formula	symmetry	case	method	result
CsBrF<sub>2</sub>	Pnnm, No. 58	-	PBEsol	softest optical mode frequency at q = 0 (negative if unstable) 24.99 1/cm; average ε<sub>∞</sub> 2.380; polarization-averaged long-wavelength refractive index 1.543
Ge<sub>3</sub>Si<sub>2</sub>C	P3m1, No. 156	-	GFN1-xTB (tight binding)	softest optical mode frequency at q = 0 (negative if unstable) 55.95 1/cm
Sn<sub>6</sub>SiO<sub>8</sub>	F-43m, No. 216	under 5 GPa pressure	HISS	softest optical mode frequency at q = 0 (negative if unstable) -95.76 1/cm
Zr2VAlN2	Imm2	-	PET-OMat-S (machine-learned potential)	softest optical mode frequency at q = 0 (negative if unstable) -140.4 1/cm
MgCdZn2S4	P-42m	-	PBEsol	softest optical mode frequency at q = 0 (negative if unstable) 67.85 1/cm; average ε<sub>∞</sub> 5.612; polarization-averaged long-wavelength refractive index 2.369; extraordinary minus ordinary refractive index 0.002
MgScPt	I4mm, No. 107	in the MgScNi lattice	PET-OMat-S (machine-learned potential)	softest optical mode frequency at q = 0 (negative if unstable) 172.2 1/cm
Hg<sub>8</sub>SeTe<sub>7</sub>	P-4m2, No. 115	-	r²SCAN	softest optical mode frequency at q = 0 (negative if unstable) 12.35 1/cm
RbNaCdS<sub>2</sub>	I-4m2, No. 119	-	PET-OMat-S (machine-learned potential)	softest optical mode frequency at q = 0 (negative if unstable) 27.76 1/cm
MoAg3	Pmmm	-	PBEsol	softest optical mode frequency at q = 0 (negative if unstable) 63.91 1/cm
Mg<sub>6</sub>Pd<sub>2</sub>Cu	P-3m1, No. 164	-	PBEsol	softest optical mode frequency at q = 0 (negative if unstable) 45.56 1/cm
TaAgPtPd	I-4m2	-	PBEsol	softest optical mode frequency at q = 0 (negative if unstable) 113.5 1/cm; basal-plane resistivity due to electron-phonon scattering at 300 K 33.82 μΩ·cm; c-axis resistivity due to electron-phonon scattering at 300 K 136.1 μΩ·cm; λ<sub>e</sub>-ph 0.516; average distance an electron travels between collisions at 300 K 3.910 nm
Ba3OS2	P-3m1	-	r²SCAN	softest optical mode frequency at q = 0 (negative if unstable) 54.20 1/cm
AuCuGa<sub>2</sub>O<sub>4</sub>	P-6m2, No. 187	under 4 GPa pressure	PBEsol+D3(BJ)	softest optical mode frequency at q = 0 (negative if unstable) 21.22 1/cm
Y<sub>2</sub>BiO<sub>2</sub>	I4/mmm, No. 139	-	SevenNet-l3i5 (machine-learned potential)	softest optical mode frequency at q = 0 (negative if unstable) 58.13 1/cm
CsRb2KH4	P4/mmm	-4.5% biaxial strain in the (001) plane, other dimensions held	N12	softest optical mode frequency at q = 0 (negative if unstable) 23.89 1/cm
Sc<sub>4</sub>AlC<sub>2</sub>Sb	P-6m2, No. 187	-	PBEsol	softest optical mode frequency at q = 0 (negative if unstable) 71.50 1/cm